{"formula": "vapor-phase protonolysis (η⁵-C5H5)Ta(CO)4 + HCl → TaCl(CO)4 + CpH", "xc": "ωB97X-D3(BJ)", "Ta–Cl internuclear separation for the new bond in the first-listed product [Å]": 2.32, "Mayer bond order of the new Ta-Cl bond in the first product": 1.09, "Hirshfeld atomic charge of tantalum in product 1 [e]": 0.32, "distance between the newly bonded H and C atoms in the second product [Å]": 1.11, "Mayer bond order of the new H-C bond in the second product": 0.92}
{"formula": "gas-phase formation of Ta(CH3)2Cl3 and Al(CH3)Cl2 from Ta(CH3)3Cl2 and AlCl3 via ligand exchange", "xc": "ωB97X-D3(BJ)", "Ta–Cl internuclear separation for the new bond in the first-listed product [Å]": 2.32, "Mayer bond order of the new Ta-Cl bond in the first product": 1.13, "Hirshfeld atomic charge of tantalum in product 1 [e]": 0.65, "distance between the newly bonded Al and C atoms in the second product [Å]": 1.93, "Mayer bond order of the new Al-C bond in the second product": 1.13, "Hirshfeld (stockholder) charge on the second product's Al atom [e]": 0.56}
{"formula": "reactant adduct of the vapor-phase abstraction step Ta(CH3)3Cl2 + CH3 → Ta(CH3)3Cl + CH3Cl", "case": "in the doublet electronic state", "xc": "ωB97X-D3(BJ)", "Ta–Cl distance (bond broken in the reaction) [Å]": 2.33, "MBO of the Ta–Cl bond that breaks in the reaction": 1.15, "C–Cl distance (bond formed in the reaction) [Å]": 3.57, "carbon-chlorine bond order from Mayer analysis for the bond that the reaction forms": 0.00}
{"formula": "the gas-phase protolysis TaH3Cl2 + H2 → TaH4Cl + HCl", "xc": "ωB97X-D3(BJ)", "R_Ta–Cl (reacting bond in reactant 1) [Å]": 2.26, "Mayer bond index for the Ta-Cl bond that reacts in the first reactant": 1.21, "Hirshfeld charge q_Ta in reactant 1 [e]": 0.52, "length of the reacting H–H bond in the second reactant [Å]": 0.76, "MBO(H–H) for the reacting bond in the second reactant": 1.00}